ZnO with 2.08% cation-site Zr doping compensated by 2.08% cation-site vacancies in the layered-hexagonal (h-BN-type) phase, layers held planar, stress-free, Zn<sub>46</sub>ZrO<sub>48</sub> SQS supercell, one configuration; PBEsol (remark: not checked against measurements); total energy relative to the wurtzite structure: 95.2 meV per formula unit
cubic (zinc blende) AlN with 18.8 cation% substitutional Be and compensating N vacancies (6.25% of N sites), stress-free, Al<sub>39</sub>Be<sub>9</sub>N<sub>45</sub> SQS supercell, one configuration; LDA (remark: not checked against measurements); total energy relative to the wurtzite structure: 98.4 meV per formula unit
rocksalt-structured AlN with 4.17% of its cation sites taken by Li and 8.33% by Si, stress-free, Al<sub>42</sub>Si<sub>4</sub>Li<sub>2</sub>N<sub>48</sub> SQS supercell, one configuration; r²SCAN+rVV10 (remark: this method missed its lab check); total energy relative to the wurtzite structure: 330.6 meV per formula unit
ZB ZnS containing 41.7% cadmium (cation basis), stress-free, Zn<sub>28</sub>Cd<sub>20</sub>S<sub>48</sub> SQS supercell, one configuration; LDA (remark: not checked against measurements); total energy relative to the wurtzite structure: -8.1 meV per formula unit
rocksalt-structured GaN with 37.5% of its cation sites taken by Mg and 12.5% by W, stress-free, Ga<sub>24</sub>Mg<sub>18</sub>W<sub>6</sub>N<sub>48</sub> SQS supercell, one configuration; HSE06 on r²SCAN+rVV10 geometries (remark: the same calculation in r2SCAN+rVV10 missed its lab check); total energy relative to the wurtzite structure: 221.7 meV per formula unit
zinc blende GaN co-doped with 8.33% Li and 16.7% Hf on the cation sites, stress-free, Ga<sub>36</sub>Hf<sub>8</sub>Li<sub>4</sub>N<sub>48</sub> SQS supercell, one configuration; PBEsol (remark: not checked against measurements); total energy relative to the wurtzite structure: 73.6 meV per formula unit
Sr/Hf co-substituted AlN in the layered hexagonal phase, kept flat, with cation-site fractions of 4.17% and 4.17%, respectively, stress-free, Al<sub>44</sub>Sr<sub>2</sub>Hf<sub>2</sub>N<sub>48</sub> SQS supercell, one configuration; HSE06 on r²SCAN+rVV10 geometries (remark: not checked against measurements); total energy relative to the wurtzite structure: 232.6 meV per formula unit
zinc blende AlN co-doped with 16.7% Ga and 16.7% Y on the cation sites, stress-free, Al<sub>32</sub>Ga<sub>8</sub>Y<sub>8</sub>N<sub>48</sub> SQS supercell, one configuration; LDA (remark: not checked against measurements); total energy relative to the wurtzite structure: 49.9 meV per formula unit
rock salt GaN with Ca on 8.33% of the cation sites and Sn on 8.33% of the cation sites, stress-free, one quasi-random Ga40Ca4Sn4N48 cell; LDA (remark: the same calculation in r2SCAN+rVV10 missed its lab check); total energy relative to the wurtzite structure: 636.0 meV per formula unit
Li/Ta co-substituted AlN in the layered hexagonal phase, kept flat, with cation-site fractions of 12.5% and 12.5%, respectively, stress-free, Al<sub>36</sub>Li<sub>6</sub>Ta<sub>6</sub>N<sub>48</sub> SQS supercell, one configuration; r²SCAN+rVV10 (remark: not checked against measurements); total energy relative to the wurtzite structure: 42.6 meV per formula unit
Mg/Ti co-substituted Al<sub>0.75</sub>Sc<sub>0.25</sub>N in the layered hexagonal phase, kept flat, with cation-site fractions of 8.33% and 8.33%, respectively, stress-free, Al<sub>28</sub>Sc<sub>12</sub>Ti<sub>4</sub>Mg<sub>4</sub>N<sub>48</sub> SQS supercell, one configuration; LDA (remark: not checked against measurements); total energy relative to the wurtzite structure: 2.2 meV per formula unit
Mg/Sn co-substituted AlN in the layered hexagonal phase, kept flat, with cation-site fractions of 8.33% and 8.33%, respectively, stress-free, Al<sub>40</sub>Mg<sub>4</sub>Sn<sub>4</sub>N<sub>48</sub> SQS supercell, one configuration; r2SCAN (remark: not checked against measurements); total energy relative to the wurtzite structure: 226.0 meV per formula unit
layered hexagonal (held flat) ZnS with Cd on 4.17% of the cation sites, stress-free, one quasi-random Zn46Cd2S48 cell; r2SCAN (remark: not checked against measurements); total energy relative to the wurtzite structure: 340.7 meV per formula unit
zinc blende AlN with In on 8.33% of the cation sites and Gd on 8.33% of the cation sites, stress-free, one quasi-random Al40In4Gd4N48 cell; r²SCAN+rVV10 (remark: not checked against measurements); total energy relative to the wurtzite structure: 49.6 meV per formula unit
BeO:Mg (41.7 cat%), layered hexagonal structure with the layers fixed flat, stress-free, Be<sub>28</sub>Mg<sub>20</sub>O<sub>48</sub> SQS supercell, one configuration; HSE06 on r²SCAN+rVV10 geometries (remark: not checked against measurements); total energy relative to the wurtzite structure: 164.1 meV per formula unit
BeO:Mg (8.33 cat%), layered hexagonal structure with the layers fixed flat, stress-free, Be<sub>44</sub>Mg<sub>4</sub>O<sub>48</sub> SQS supercell, one configuration; r²SCAN+rVV10 (remark: not checked against measurements); total energy relative to the wurtzite structure: 270.0 meV per formula unit
rocksalt-structured GaN with 8.33% of its cation sites taken by Zn and 8.33% by Ge, stress-free, Ga<sub>40</sub>Zn<sub>4</sub>Ge<sub>4</sub>N<sub>48</sub> SQS supercell, one configuration; LDA (remark: the same calculation in r2SCAN+rVV10 missed its lab check); total energy relative to the wurtzite structure: 820.2 meV per formula unit
ZnS:Mg (33.3 cat%), layered hexagonal structure with the layers fixed flat, stress-free, Zn<sub>32</sub>Mg<sub>16</sub>S<sub>48</sub> SQS supercell, one configuration; HSE06 on r²SCAN+rVV10 geometries (remark: not checked against measurements); total energy relative to the wurtzite structure: 251.0 meV per formula unit
zinc blende AlN co-doped with 12.5% Mg and 12.5% Ge on the cation sites, stress-free, Al<sub>36</sub>Mg<sub>6</sub>Ge<sub>6</sub>N<sub>48</sub> SQS supercell, one configuration; HSE06 on r²SCAN+rVV10 geometries (remark: not checked against measurements); total energy relative to the wurtzite structure: 15.9 meV per formula unit
zinc blende AlN co-doped with 25% Zn and 25% Sn on the cation sites, stress-free, Al<sub>24</sub>Zn<sub>12</sub>Sn<sub>12</sub>N<sub>48</sub> SQS supercell, one configuration; HSE06 on r²SCAN+rVV10 geometries (remark: not checked against measurements); total energy relative to the wurtzite structure: 9.3 meV per formula unit
rocksalt-structured AlN with 12.5% of its cation sites taken by Mg and 12.5% by Hf, stress-free, Al<sub>36</sub>Mg<sub>6</sub>Hf<sub>6</sub>N<sub>48</sub> SQS supercell, one configuration; r²SCAN+rVV10 (remark: this method missed its lab check); total energy relative to the wurtzite structure: 140.0 meV per formula unit
Li/Si co-substituted GaN in the layered hexagonal phase, kept flat, with cation-site fractions of 2.08% and 4.17%, respectively, stress-free, Ga<sub>45</sub>Si<sub>2</sub>LiN<sub>48</sub> SQS supercell, one configuration; PBEsol (remark: not checked against measurements); total energy relative to the wurtzite structure: 446.2 meV per formula unit
rocksalt-structured Al<sub>0.67</sub>Sc<sub>0.33</sub>N with 2.08% of its cation sites taken by Zn and 2.08% by Hf, stress-free, Al<sub>30</sub>Sc<sub>16</sub>HfZnN<sub>48</sub> SQS supercell, one configuration; HSE06 on r²SCAN+rVV10 geometries (remark: the same calculation in r2SCAN+rVV10 missed its lab check); total energy relative to the wurtzite structure: 114.8 meV per formula unit
rock salt ZnO with Sc on 8.33% of the cation sites and compensating vacancies on 4.17% of the cation sites, stress-free, one quasi-random Zn42Sc4O48 cell; r²SCAN+rVV10 (remark: this method missed its lab check); total energy relative to the wurtzite structure: 56.7 meV per formula unit
layered hexagonal (held flat) Al0.67Sc0.33N with Si on 4.17% of the cation sites and C on 4.17% of the anion sites, stress-free, one quasi-random Al30Sc16Si2C2N46 cell; HSE06 on r²SCAN+rVV10 geometries (remark: not checked against measurements); total energy relative to the wurtzite structure: 110.9 meV per formula unit
zincblende Al<sub>0.75</sub>Sc<sub>0.25</sub>N containing substitutional Si (2.08 at.%, cation basis) and C (2.08 at.%, anion basis), stress-free, Al<sub>35</sub>Sc<sub>12</sub>SiCN<sub>47</sub> SQS supercell, one configuration; r2SCAN (remark: not checked against measurements); total energy relative to the wurtzite structure: 93.7 meV per formula unit
layered hexagonal (held flat) GaN with Sr on 12.5% of the cation sites and Sn on 12.5% of the cation sites, stress-free, one quasi-random Ga36Sr6Sn6N48 cell; r²SCAN+rVV10 (remark: not checked against measurements); total energy relative to the wurtzite structure: 382.1 meV per formula unit
zinc blende GaN co-doped with 12.5% Mg and 4.17% W on the cation sites, stress-free, Ga<sub>40</sub>Mg<sub>6</sub>W<sub>2</sub>N<sub>48</sub> SQS supercell, one configuration; HSE06 on r²SCAN+rVV10 geometries (remark: not checked against measurements); total energy relative to the wurtzite structure: 22.5 meV per formula unit
ZnO with 4.17% cation-site Sn doping compensated by 4.17% cation-site vacancies in the layered-hexagonal (h-BN-type) phase, layers held planar, stress-free, Zn<sub>44</sub>Sn<sub>2</sub>O<sub>48</sub> SQS supercell, one configuration; PBEsol (remark: not checked against measurements); total energy relative to the wurtzite structure: 73.1 meV per formula unit
rocksalt-structured GaN with 4.17% of its cation sites taken by Ca and 4.17% by Sn, stress-free, Ga<sub>44</sub>Ca<sub>2</sub>Sn<sub>2</sub>N<sub>48</sub> SQS supercell, one configuration; PBEsol (remark: the same calculation in r2SCAN+rVV10 missed its lab check); total energy relative to the wurtzite structure: 750.2 meV per formula unit
Zn/Mo co-substituted GaN in the layered hexagonal phase, kept flat, with cation-site fractions of 37.5% and 12.5%, respectively, stress-free, Ga<sub>24</sub>Zn<sub>18</sub>Mo<sub>6</sub>N<sub>48</sub> SQS supercell, one configuration; r²SCAN+rVV10 (remark: not checked against measurements; a structure wasn't relaxed in its final electronic state; a structure has almost no gap, so the k-mesh may be too coarse; an electronic state is unsure); total energy relative to the wurtzite structure: 215.8 meV per formula unit
Mg/V co-substituted AlN in the layered hexagonal phase, kept flat, with cation-site fractions of 25% and 12.5%, respectively, stress-free, Al<sub>30</sub>Mg<sub>12</sub>V<sub>6</sub>N<sub>48</sub> SQS supercell, one configuration; r2SCAN (remark: not checked against measurements); total energy relative to the wurtzite structure: 77.6 meV per formula unit